Calculated properties

Within PBE0@PBE, a 2D sheet of alpha-PtO<sub>2</sub> (space group P6<sub>3</sub>mc, hexagonal) (2-layer-thick film) is found to have a calculated smallest direct gap of 4.342 eV.
Within AM05, Lu1 O3 Y1 (space group P6<sub>3</sub>/mmc, hexagonal) is found to have a calculated smallest direct gap of 3.217 eV.